- Si2H6 adsorbed on Si-terminated TaSi2(10-12) precovered with 9.2 Cl per nm², 1.53 nm² cell: r2SCAN+rVV10//rev-vdW-DF2 (remark: may include a further rebuilding of the surface; the layer is metastable; a rough estimate, and no saddle) energy cost of forcing the molecule through the layer, with respect to the gas 1.38 eV
- SiH3Cl on Si-terminated NbSi2(10-12) with 6.5 Br atoms per nm² preadsorbed, lateral cell area: 1.53 nm²: RPBE//rev-vdW-DF2 (remark: a rough estimate, and no saddle; the path's top lies elsewhere) energy cost of forcing the molecule through the layer, with respect to the gas 1.57 eV
- Rh(C2H4)2(acac) adsorbed on Rh(111) precovered with 6.4 CH3 per nm², 1.57 nm² cell, acac: acetylacetonate: rev-vdW-DF2 (remark: a rough estimate, and no saddle; the path's top lies elsewhere) energy cost of forcing the molecule through the layer, with respect to the gas 0.67 eV
- adsorbed Co(CO)3(NO) on CoSi(100) (mixed Co/Si termination, Cl precoverage 6.8 nm⁻²), lateral cell area: 1.17 nm²: RPBE//rev-vdW-DF2 (remark: a rough estimate, and no saddle; the path's top lies elsewhere) energy cost of forcing the molecule through the layer, with respect to the gas 2.61 eV
- Al(C2H5)3 on Al-terminated Al3Ta(110) with 5.0 I atoms per nm² preadsorbed, lateral cell area: 1.4 nm²: r2SCAN+rVV10//rev-vdW-DF2 (remark: a rough estimate, and no saddle) energy cost of forcing the molecule through the layer, with respect to the gas 0.08 eV
- H2* on Cl-precovered Ir(111), 7.8 Cl nm⁻², lateral cell area: 1.03 nm²: RPBE//rev-vdW-DF2 (remark: the search may have missed a lower arrangement of the layer; a rough estimate, and no saddle) energy cost of forcing the molecule through the layer, with respect to the gas 0.48 eV